Calculated properties

Compound  Case  Method  Remark  Initial-state part of the N 1s shift (relative to N bonded to 2 C and Hf in gaseous HfCp(NMe2)3, a mean over 3 such atoms, after adding the adsorbate-free surface's work function) [eV]
clean Al(111)  N atom (bonded to 2 C and Hf; one of 2 alike) of intact adsorbed HfCp(NMe2)3, adsorbed at a surface density of 0.91 × 10¹⁴ per cm²  r2SCAN ΔSCF on r2SCAN+rVV10 geometries  not checked against measurements  1.75